First-principles data

Calculations on iPrOH adsorbed on bare α-MoO3(010) (non-dissociative adsorption, θ = 0.77 nm⁻²) with r²SCAN+rVV10 yield an adsorption energy (negative if bound) of -0.50 eV.
Calculations on Si(OEt)4 adsorbed on hydroxylated monoclinic ZrO2(-111), with 4.5 bridging OH per nm² (non-dissociative adsorption, θ = 0.75 nm⁻²) with ωB97M-V//r²SCAN+rVV10 (remark: not checked against measurements; a bond of the surface opens) yield an adsorption energy (negative if bound) of -2.75 eV.
With RPBE-D3//r²SCAN+rVV10, we obtain for RuCp2 adsorbed on bare anatase TiO2(101) (non-dissociative adsorption, θ = 0.86 nm⁻²) (remark: not checked against measurements) an adsorption energy (negative if bound) of -0.63 eV.
With r²SCAN+rVV10, we obtain for SiCl4 adsorbed on Ru(0001), with a full layer of H in fcc hollows (coverage 0.99 per nm², intact) (remark: not checked against measurements) an adsorption energy (negative if bound) of -0.44 eV.